DFT results

crystal & symmetry & system & functional & remark & result \\
\hline
the reaction Al(acac)(CH3)2* → Al(acac)(CH3)* + CH3* on Al/Cu-terminated θ-CuAl2(101) & - & acac: acetylacetonate & harmonic transition-state theory on RPBE//rev-vdW-DF2 & the reactant is unbound in this method, so this means little & log10 of the rate constant of the forward reaction in s⁻¹ at 200 °C 5.2; log10 of the rate constant of the forward reaction in s⁻¹ at 300 °C 6.4; log10 of the rate constant of the forward reaction in s⁻¹ at 400 °C 7.3 \\
perovskite SrZrO₃ with 1 La_Sr and 1 Li_Sr substitutions in 8 formula units & - & most stable configuration found, fully relaxed, Pm symmetry, pseudocubic a ≤ b ≤ c, clamped single-domain values at 0 K & r2SCAN+rVV10 with PBEsol's Born charges and ε∞ & not checked against measurements; the cell is polar, so this may be a frozen ferroelectric's response & εr along a between E = −1 and +1 MV/cm 36.9; P(1 MV/cm) − P(0) along a in the stiffer sense 3.11 μC/cm²; energy-storage density W at E = 1 MV/cm (E ∥ a, stiffer sense) 1.54 J/cm³; induced polarization P_ind (1 MV/cm, E ∥ a, softer sense) 3.24 μC/cm²; stored energy density at 1 MV/cm along a (softer field polarity) 1.63 J/cm³ \\
Mo(CH₂CHCH₂)₄* → Mo(CH₂CHCH₂)₃* + CH₂CHCH₂* on Mo(110) precovered with 11.4 H atoms/nm² & - & A = 1.75 nm² & r2SCAN+rVV10//rev-vdW-DF2 & the same calculation in rev-vdW-DF2 missed its lab check on clean surfaces' barriers & forward barrier Ea,fwd, referenced to the adsorbed reactant 1.09 eV; ΔEa,app (covered − clean), with gas-phase reference states 1.34 eV \\
hydroxylated alpha-Al₂O₃ (0001) carrying 15.3 × 10¹⁴ bridging OH/cm² & - & band of the bend of OH bonded to two Al (the 2nd highest in wavenumber of 3 such; 2 modes per cell) at the reacting site before the step O-H* + SiPh(OMe)3 → O-SiPh(OMe)2* + MeOH, simulation cell of 1.4 nm² & rev-vdW-DF2 & not checked against measurements; less sure, as it couples to atoms that were held & infrared intensity per cell for polarization perpendicular to the surface 4.7 km/mol \\
cubic GaSb & - & Nb substitutional on Ga, chemical potentials referenced to the elemental phases & HSE06 & an unsure finite-size correction; a hybrid suits this metal reservoir poorly; not checked against measurements & midgap formation energy 2.14 eV; preferred defect charge q with the electron chemical potential at mid-gap 0.00 e; defect formation energy ΔHD,q (q = 0, EF = EV) 2.14 eV \\
(101̄0) surface of β-Si₃N₄ terminated by NH₂ (4.5 nm⁻²) and NH (4.5 nm⁻²) & - & etch step (*N)3Si(NH2) + HF(g) + H2O(g) → (*N)3SiF + H2O(g) + NH3(g) (HF replacing NH2, with H2O as the proton's relay), in-plane cell area of 1.32 nm² & HSE06-D3(BJ)//r2SCAN+rVV10 with a ωB97M-V cluster correction & not checked against measurements & net energy change from isolated reactants to isolated products -0.90 eV; energy of reaction from infinitely separated reactants to surface-bound products prior to desorption -1.94 eV \\
wet chemical oxidation of the Cd-Te bond in CdTe (cluster model Cd(OH)(H₂O)₂-TeH) by aqueous H₂O₂ & - & with 3 extra water molecules treated explicitly, 1 mol L⁻¹ etchant, oxidation via a multistep mechanism & PBE0-D3(BJ)/SMD//B3LYP-D4 & this method missed its lab check; a structure keeps a stray imaginary mode; includes the metal's uptake of water; the metal may hold too few waters & G(reactant complex) − G(separated reactants) at 25 °C -7.8 kJ mol⁻¹; Gibbs energy of the first transition state relative to the separated reactants (Te-O forms, O-O breaks and H transfer, 25 °C) 63.5 kJ/mol; Gibbs energy of the first intermediate relative to the separated reactants, with the bond whole and no new group other than water on the metal after the oxidant has split, 25 °C -172.6 kJ mol⁻¹; ΔG(separated reactants → TS2) at 25 °C (H transfer) -176.2 kJ mol⁻¹; ΔG(Int2) relative to separated reactants at 25 °C, with intact bond and no new group except water on the metal following oxidant splitting -174.4 kJ mol⁻¹; free energy of the Cd–O bond-forming transition state TS3 relative to the isolated reactants at 25 °C -157.2 kJ mol⁻¹ \\
amorphous In-Ga-Zn oxide (In:Ga:Zn = 2:1:3) & - & O atom (bonded to 1 In, 1 Ga and 2 Zn; 2.89 Å from the defect) at an O vacancy holding one H (charge +1; as H on metal; the missing O was bonded to 3 In and 1 Zn; nearest metals In at 2.0 Å, Zn at 2.3 Å, In at 2.4 Å, In at 2.5 Å and Zn at 2.8 Å) & LAK on r2SCAN geometries & such values missed their lab check; a learned potential made the glass & oxygen-17 quadrupolar coupling C_Q -2.23 MHz \\
surface-hydroxylated m-HfO₂(1̄11) (2.3 OH_t and 2.3 OH_br per nm²) & - & N atom (bonded to 2 C and Sn; N-C 1.44 to 1.45 Å, N-Sn 2.07 Å) of intact adsorbed Sn(NMe2)4, areal coverage of 0.76 per square nanometer & PBEsol ΔSCF on r2SCAN+rVV10 geometries & its lab check passed, but had no case like this; at best metastable, as a reacted form is lower & EB(N 1s) (adsorbate-free surface E_vac = 0, calibrated to one experimental line) 402.96 eV \\
bixbyite In₂O₃ & Ia3̄ & Cd substitutional on In, charge 0, spin 1/2, on the In site with 6 O at a mean 2.19 Å, about C2 symmetry, nucleus: Cd with 6 O at 2.14 to 2.35 Å, part of the defect, 2.14 Å from the atom with the most spin & PBEsol on HSE06 geometries & the isotropic part lacks core polarization & A_iso(¹¹¹Cd) 274 MHz; axial hyperfine parameter b of ¹¹¹Cd (defined by A∥ = a + 2b) 49.3 MHz \\
5-layer stack of H-MoTe2 in AbA CaC AbA CaC AbA stacking & - & stacking notation starts at the bottom, capitals mark anions & optB86b-vdW & not checked against measurements; sensitive to the choice of valence shells & interlayer E_bind (per interface) 24.92 meV/Å^2 \\
amorphous 1:2:1 indium-gallium-zinc oxide & - & Zn atom (bonded to 4 O; 2.29 Å from the defect) at an O vacancy holding two H (charge +2; as one H on metal and a hydroxyl; the missing O was bonded to 2 Ga and 1 Zn; nearest metals Ga at 1.6 Å, Zn at 2.7 Å, Ga at 2.8 Å, Ga at 2.8 Å and Ga at 3.1 Å) & HSE06 on r2SCAN geometries & such values missed their lab check; a learned potential made the glass; the sign means little, as η is near 1 & ⁶⁷Zn C_Q -29.8 MHz \\